{"formula": "amorphous InGaZnO4", "case": "O atom (bonded to 2 In and 1 Ga; 2.74 Å from the defect) at an O vacancy (charge +2; the missing O was bonded to 1 In, 1 Ga and 1 Zn; nearest metals In at 2.1 Å, Ga at 2.3 Å, Zn at 2.4 Å, In at 3.0 Å and In at 3.4 Å)", "xc": "r²SCAN", "remark": "not checked against measurements; a learned potential made the glass; without the cell's charged background, about 0.2 eV higher per unit of positive charge; with the core hole its sign may differ", "initial-state O 1s core-level binding energy shift relative to the O average in the defect-free film [eV]": 0.42, "initial-state O 1s core-level binding energy shift relative to the same atom in the defect-free structure [eV]": 0.55}
{"formula": "amorphous In-Ga-Zn oxide (In:Ga:Zn = 4:2:3)", "case": "O atom (bonded to 2 In and 1 Zn; to 3 In and 1 Zn without the defect; 2.69 Å from the defect) at interstitial H (charge -1; as a hydroxyl; nearest metals Zn at 2.3 Å, Zn at 2.5 Å, Zn at 2.7 Å, In at 2.7 Å and In at 2.8 Å)", "xc": "r²SCAN", "remark": "not checked against measurements; a learned potential made the glass; it may ionize in a larger cell; metals trap two of the electrons, and in HSE06 such forms are almost never as stable as charge +1; without the cell's charged background, about 0.2 eV higher per unit of positive charge; with the core hole its sign may differ", "initial-state O 1s core-level binding energy shift relative to the O average in the defect-free film [eV]": 0.01, "initial-state O 1s core-level binding energy shift relative to the same atom in the defect-free structure [eV]": 0.08}
{"formula": "amorphous In-Ga-Zn oxide (In:Ga:Zn = 3:1:2)", "case": "O atom (neighbours Ga at 1.86 Å (which has 4 O), In at 2.09 Å (5 O), In at 2.13 Å (5 O)), defect-free, quenched sample 5", "xc": "r²SCAN", "remark": "not checked against measurements; a learned potential made the glass", "initial-state O 1s core-level binding energy shift relative to the O average in the defect-free film [eV]": 0.08}
{"formula": "amorphous In-Zn mixed oxide with a molar In-to-Zn ratio of 1:3", "case": "O atom (bonded to 2 In and 2 Zn; 1.91 Å from the defect) at an O vacancy (charge +2; the missing O was bonded to 3 In and 1 Zn; nearest metals Zn at 1.7 Å, In at 2.6 Å, In at 2.7 Å, In at 2.8 Å and Zn at 3.2 Å)", "xc": "r²SCAN", "remark": "not checked against measurements; a learned potential made the glass; includes a lasting rearrangement of the glass; without the cell's charged background, about 0.2 eV higher per unit of positive charge; with the core hole its sign may differ", "initial-state O 1s core-level binding energy shift relative to the O average in the defect-free film [eV]": 0.44, "initial-state O 1s core-level binding energy shift relative to the same atom in the defect-free structure [eV]": 0.41}
{"formula": "amorphous In-Ga oxide (In:Ga = 3:1)", "case": "O atom (bonded to 4 In; 2.79 Å from the defect) at an O vacancy holding one H (charge -1; as H on metal; the missing O was bonded to 2 In and 2 Ga; nearest metals Ga at 2.0 Å, In at 2.2 Å, In at 2.4 Å, Ga at 2.5 Å and Ga at 3.3 Å)", "xc": "r²SCAN", "remark": "not checked against measurements; a learned potential made the glass; it may ionize in a larger cell; metals trap two of the electrons, and in HSE06 such forms are almost never as stable as charge +1; includes a lasting rearrangement of the glass; without the cell's charged background, about 0.2 eV higher per unit of positive charge; with the core hole its sign may differ", "initial-state O 1s core-level binding energy shift relative to the O average in the defect-free film [eV]": 0.43, "initial-state O 1s core-level binding energy shift relative to the same atom in the defect-free structure [eV]": 0.25}
{"formula": "amorphous oxide with a metal composition of In:Ga:Zn = 1:3:6", "case": "O atom (bonded to 2 In, 1 Ga and 1 Zn; 2.98 Å from the defect) at an O vacancy (charge 0; the missing O was bonded to 1 In, 2 Ga and 1 Zn; nearest metals Ga at 1.6 Å, Ga at 1.7 Å, Zn at 1.8 Å, In at 2.8 Å and Ga at 3.2 Å)", "xc": "r²SCAN", "remark": "not checked against measurements; a learned potential made the glass; with the core hole its sign may differ", "initial-state O 1s core-level binding energy shift relative to the O average in the defect-free film [eV]": 0.69, "initial-state O 1s core-level binding energy shift relative to the same atom in the defect-free structure [eV]": 0.02}
{"formula": "amorphous oxide with a metal composition of In:Ga:Zn = 1:2:1", "case": "O atom (bonded to 1 In and 3 Zn; 2.67 Å from the defect) at interstitial H (charge -1; as H on metal; nearest metals Ga at 1.7 Å, In at 2.1 Å, In at 2.4 Å, Zn at 2.8 Å and In at 3.0 Å)", "xc": "r²SCAN", "remark": "not checked against measurements; a learned potential made the glass; usually not the lowest form at this charge; includes a lasting rearrangement of the glass; without the cell's charged background, about 0.2 eV higher per unit of positive charge; with the core hole its sign may differ", "initial-state O 1s core-level binding energy shift relative to the O average in the defect-free film [eV]": -0.20, "initial-state O 1s core-level binding energy shift relative to the same atom in the defect-free structure [eV]": -0.08}
{"formula": "amorphous In-Zn oxide (In:Zn = 5:1)", "case": "O atom (bonded to 4 In; 2.67 Å from the defect) at an O vacancy holding one H (charge +1; as H on metal; the missing O was bonded to 3 In and 1 Zn; nearest metals In at 2.0 Å, Zn at 2.5 Å, In at 2.6 Å, In at 2.8 Å and In at 3.0 Å)", "xc": "r²SCAN", "remark": "not checked against measurements; a learned potential made the glass; without the cell's charged background, about 0.2 eV higher per unit of positive charge; with the core hole its sign may differ", "initial-state O 1s core-level binding energy shift relative to the O average in the defect-free film [eV]": 0.64, "initial-state O 1s core-level binding energy shift relative to the same atom in the defect-free structure [eV]": 0.03}
{"formula": "amorphous oxide with a metal composition of In:Ga:Zn = 1:1:2", "case": "O atom (bonded to 2 In and 2 Zn; 2.92 Å from the defect) at interstitial H (charge -1; as a hydroxyl; nearest metals Zn at 2.5 Å, Zn at 2.5 Å, Zn at 2.6 Å, Ga at 2.7 Å and In at 2.8 Å)", "xc": "r²SCAN", "remark": "not checked against measurements; a learned potential made the glass; metals trap two of the electrons, and in HSE06 such forms are almost never as stable as charge +1; includes a lasting rearrangement of the glass; without the cell's charged background, about 0.2 eV higher per unit of positive charge; with the core hole its sign may differ", "initial-state O 1s core-level binding energy shift relative to the O average in the defect-free film [eV]": -0.11, "initial-state O 1s core-level binding energy shift relative to the same atom in the defect-free structure [eV]": -0.31}
{"formula": "amorphous oxide with a metal composition of In:Ga:Zn = 4:1:1", "case": "O atom (bonded to 2 In and 2 Zn; 3.63 Å from the defect) at interstitial H (charge +1; as a hydroxyl; nearest metals Zn at 2.4 Å, In at 2.5 Å, In at 2.6 Å, In at 2.7 Å and In at 2.7 Å)", "xc": "r²SCAN", "remark": "not checked against measurements; a learned potential made the glass; without the cell's charged background, about 0.2 eV higher per unit of positive charge; with the core hole its sign may differ", "initial-state O 1s core-level binding energy shift relative to the O average in the defect-free film [eV]": -0.03, "initial-state O 1s core-level binding energy shift relative to the same atom in the defect-free structure [eV]": 0.15}
{"formula": "amorphous In-Ga mixed oxide with a molar In-to-Ga ratio of 2:1", "case": "O atom (neighbours Ga at 2.00 Å (which has 5 O), In at 2.09 Å (5 O), In at 2.16 Å (6 O), In at 2.44 Å (7 O)), quenched sample no. 2, free of defects", "xc": "r²SCAN", "remark": "not checked against measurements; a learned potential made the glass", "initial-state O 1s core-level binding energy shift relative to the O average in the defect-free film [eV]": -0.43}
{"formula": "amorphous oxide with a metal composition of In:Ga:Zn = 2:1:2", "case": "O atom (bonded to 2 In, 1 Ga and 1 Zn; 3.85 Å from the defect) at an O vacancy (charge +2; the missing O was bonded to 2 In, 1 Ga and 1 Zn; nearest metals Ga at 2.1 Å, Zn at 2.4 Å, In at 2.4 Å, In at 2.6 Å and Ga at 3.2 Å)", "xc": "r²SCAN", "remark": "not checked against measurements; a learned potential made the glass; without the cell's charged background, about 0.2 eV higher per unit of positive charge; with the core hole its sign may differ", "initial-state O 1s core-level binding energy shift relative to the O average in the defect-free film [eV]": 0.51, "initial-state O 1s core-level binding energy shift relative to the same atom in the defect-free structure [eV]": 0.01}